## deposition of solid Mo from gaseous MoO2Cl2 and CH3CH2OH by MoO2Cl2 + 3 CH3CH2OH → Mo + 3 CH3CHO + 2 HCl + 2 H2O, with all other species gaseous
ωB97M-V with measured sublimation enthalpies results
remark: this method missed its lab check
reaction enthalpy at 298 K: 1.05 eV